r²SCAN run on orthorhombic BeAlO5P in Pnma finished: magnetic moment per atom = 0.00 μB per atom
r²SCAN run on Co2NbSi in Cmcm finished: magnetic moment per atom = 0.00 μB per atom
r²SCAN run on triclinic Li2MoTe3 (lithium molybdenum telluride) in P1 finished: magnetic moment per atom = 0.00 μB per atom
r²SCAN run on monoclinic Rb4LiInSn3 intermetallic in Cc finished: magnetic moment per atom = 0.00 μB per atom
r²SCAN run on tetragonal LaTi4Pd2 intermetallic in P42/mnm finished: magnetic moment per atom = 0.00 μB per atom
r²SCAN+rVV10 run on trigonal Sn2SbO6 in P3 finished: magnetic moment per atom = 0.00 μB per atom
r²SCAN run on AlPO4 in I4/m finished: magnetic moment per atom = 0.00 μB per atom
r²SCAN run on tetragonal Al3NiSiN5 in P-42m finished: magnetic moment per atom = 0.00 μB per atom
r²SCAN run on orthorhombic Nb5Si2 (niobium silicide) in Fmmm finished: magnetic moment per atom = 0.00 μB per atom
r²SCAN run on tetragonal NbFeMnBa4SbO12 in P42mc finished: magnetic moment per atom = 0.00 μB per atom
r²SCAN+rVV10 run on orthorhombic SrLuAuTe3 (strontium lutetium gold telluride) in Cmcm finished: magnetic moment per atom = 0.00 μB per atom
r²SCAN run on triclinic Co4Sn5 intermetallic in P-1 (remark: the magnetic order is undecided) finished: magnetic moment per atom = 0.79 μB per atom
r²SCAN run on monoclinic FeNi3Ge4 (iron nickel germanide) in Pm finished: magnetic moment per atom = 0.00 μB per atom
r²SCAN run on hexagonal LiInGe2 (lithium indium germanide) in P63/mmc finished: magnetic moment per atom = 0.00 μB per atom
r²SCAN+rVV10 run on trigonal Ag3As2 (silver arsenide) in P-3m1 finished: magnetic moment per atom = 0.00 μB per atom
r²SCAN run on orthorhombic Ti5B9C in Amm2 finished: magnetic moment per atom = 0.00 μB per atom
r²SCAN run on triclinic Rh3F4 (rhodium fluoride) in P1 (remark: the magnetic order is undecided) finished: magnetic moment per atom = 0.03 μB per atom
r²SCAN+U run on triclinic NiTl2GeO5 in P-1 finished: magnetic moment per atom = 0.00 μB per atom
r²SCAN+rVV10 run on trigonal YScHfSe5 (yttrium scandium hafnium selenide) in P3m1 finished: magnetic moment per atom = 0.00 μB per atom
r²SCAN run on Ga6B in R-3m finished: magnetic moment per atom = 0.00 μB per atom
r²SCAN+U run on triclinic Cr2VO5 (chromium vanadium oxide) in P-1 finished: magnetic moment per atom = 0.00 μB per atom
r²SCAN run on orthorhombic Y4Co19Ir intermetallic in Cmmm finished: magnetic moment per atom = 1.31 μB per atom
r²SCAN+U run on rhombohedral CrWF6 (chromium tungsten fluoride) in R32 finished: magnetic moment per atom = 0.00 μB per atom
r²SCAN run on monoclinic La2AlCr2N5 (lanthanum aluminum chromium nitride) in P21/c finished: magnetic moment per atom = 0.00 μB per atom